Computed values

Calculations on Ga substituting for In in BaInSnH (P3m1) (25% Ga) with DFT-r2SCAN yield a computed widest gap in the density of states around E_F of 0.486 eV and a computed gap between the highest occupied and lowest unoccupied levels of 0.486 eV.
Calculations on a (100) film of MgZrSb (about 11 Å thick (on the ordered crystal's own axes), with Zn for the outermost Mg) with DFT (LDA) yield a work function φ of 3.94 eV.
With DFT-HSE06, we obtain for the neutral antimony vacancy (VSb) (4-fold site) in RhIrLaSb₂ (P4/nmm) (30-atom cell) a density of states N(E) averaged over approximately E_F ± 0.4 eV of 0.527 states/eV per atom.
Calculations on Y₂MgCa (P4/mmm) with MACE-MPA-0 (machine-learned potential) yield a Voigt–Reuss–Hill shear modulus of 20.07 GPa, a Hill Young's modulus E_H of 50.39 GPa, a second-order elastic constant C11 of 60.11 GPa, a second-order elastic constant C12 of 20.28 GPa, a second-order elastic constant C13 of 28.11 GPa and a second-order elastic constant C33 of 39.29 GPa.
With BEEF-vdW, we obtain for the (010) surface of Cd4S3Se (C2/m) (7.7 Å film) (remark: doubtful: it includes the strain energy of another functional's geometry) a surface formation energy of 0.54 J m-2.
With DFT-PBEsol, we obtain for Rb2MnF5 (P4/mmm) (remark: not the ground state) a Voigt–Reuss–Hill shear modulus of 10.74 GPa, a Hill Young's modulus E_H of 27.81 GPa, a second-order elastic constant C11 of 40.05 GPa, a second-order elastic constant C12 of 5.38 GPa, a second-order elastic constant C13 of 13.21 GPa and a second-order elastic constant C33 of 70.78 GPa.
With DFT-r2SCAN, we obtain for NbRhPtZn (I-4m2) an a of 3.979 Å and a cell parameter along the c axis of 7.525 Å.
With DFT-HSE06, we obtain for ordered ZnS₀.₂₅Se₀.₇₅(010) (Cm) (5.9 Å film) a computed band gap of 3.06 eV.
With DFT-r2SCAN, we obtain for a manganese atom occupying a titanium lattice site (MnTi) (site 1 of 2) in ordered TiIrCoGa₀.₅Al₀.₅ (P-4m2) (1 in 8) a density of states N(E) averaged over approximately E_F ± 0.4 eV of 0.288 states/eV per atom, a spin polarisation in the vicinity of the Fermi level of 84.10 %, a total spin moment per cell of 11.01 Bohr magnetons and a maximum spin magnetic moment on a single atom of 3.567 Bohr magnetons.
With PET-MAD-S 1.6 (machine-learned potential), we obtain for a lutetium atom occupying a zirconium lattice site (LuZr) in rock salt ZrN (Fm-3m) (1 in 27) an energy of substitution of -0.53 eV.
Calculations on Au₂Ag₂Mg₆Ba (Amm2) with DFT-PBEsol yield a density of states N(E) averaged over approximately E_F ± 0.4 eV of 0.510 states/eV per atom and a ΔH_mix relative to BaMg₆Ag₄ (P-6m2) and BaMg₆Au₄ (P-6m2) of -11.55 meV per atom.
With DFT-PBEsol, we obtain for an arsenic atom occupying a selenium lattice site (AsSe) in TlAg₂NaSe₂ (P-3m1) (1 in 18) (remark: doubtful) an energy of substitution of 1.15 eV.
As measured, TiO2 (P42/mnm) has a band gap of 3.02 eV (rutile). Calculations on rutile TiO₂ (P4₂/mnm) with r²SCAN50 yield a computed widest gap in the density of states around E_F of 6.989 eV and a computed gap between the highest occupied and lowest unoccupied levels of 6.989 eV.
Calculations on ZnPdAgMg (Pmmm) with DFT-r2SCAN yield a mean atomic volume of 15.6 A^3/atom.
Calculations on a neutral Al vacancy (site 4 of 4) in Ga3Al5As8 (Cm) (32-atom cell, from the pure elements) with DFT-PBEsol (remark: doubtful) yield a ΔE_f of 3.83 eV.
Calculations on CoRuZrSc (P4mm) with DFT-r2SCAN yield an a of 3.210 Å and a cell parameter along the c axis of 6.404 Å.